Computed values

We ran MACE-MPA-0 (machine-learned potential) on RuIr2Si2 in P-3m1 and found that its B_0 is 237 GPa.

When Hf4Ti4C5 in R3m is calculated with DFT (PBEsol), the B_0 is 176 GPa.

We ran MACE-MPA-0 (machine-learned potential) on Mn5Cr3Co4Ge4 in P-43m and found that its B_0 is 153 GPa.

We ran HSE06 hybrid DFT on Sr2AuP in R3m and found that its B_0 is 30 GPa.

We ran DFT (PBEsol) on Hf3SnO8 in P-43m and found that its B_0 is 238 GPa.

We ran r2SCAN meta-GGA on CaTi2Ga4 in I4/mmm and found that its B_0 is 89 GPa.

When Ga4P2SbAs in Pm is calculated with r2SCAN meta-GGA, the B_0 is 73 GPa.

When Sc5NiAg4 in P4/mmm is calculated with DFT (PBEsol), the B_0 is 96 GPa.

We ran PET-MAD-S 1.6 (machine-learned potential) on Mg4CuZn in I422 and found that its B_0 is 53 GPa.

We ran DFT (PBEsol) on Mn5Ir in P-62m and found that its B_0 is 327 GPa.

We ran DFT (PBEsol) on AgZnHgGaS2Se2 in Cm and found that its B_0 is 58 GPa.

When ordered Ba0.75Ca0.25Te0.5Se0.5 in Cmmm is calculated with PET-MAD-S 1.6 (machine-learned potential), the B_0 is 36 GPa.

When Mg2B in P-3m1 is calculated with DFT (PBEsol), the B_0 is 66 GPa.

When W2Rh3Zn in P4/mmm is calculated with DFT (PBEsol), the B_0 is 267 GPa.

When Co3Pd in P63/mmc is calculated with DFT (PBEsol), the B_0 is 224 GPa.

We ran DFT (PBEsol) on Pd5Ni in P4/mmm and found that its B_0 is 204 GPa.

We ran PET-MAD-S 1.6 (machine-learned potential) on CsRb3Hg4 in P1 and found that its B_0 is 9 GPa.

We ran PET-OMat-S (machine-learned potential) on Sc3VRu4 in P4/mmm and found that its B_0 is 157 GPa.

When PtGaAl4 in I41/amd is calculated with PET-OMat-S (machine-learned potential), the B_0 is 89 GPa.

We ran DFT (PBEsol) on MgYPd5As2 in P4/mmm and found that its B_0 is 134 GPa.

We ran PET-OMat-S (machine-learned potential) on ZrMoO5 in C2/c (remark: doubtful: it relaxed to a cell whose proportions differ from the given one's by over 8%) and found that its B_0 is 53 GPa.

When AgCuSb in I4/mmm is calculated with DFT (PBEsol), the B_0 is 93 GPa.

When Y4SiPTe2 in P2/m is calculated with HSE06 hybrid DFT, the B_0 is 71 GPa.

We ran r2SCAN meta-GGA on MoNi4 in C2/m and found that its B_0 is 214 GPa.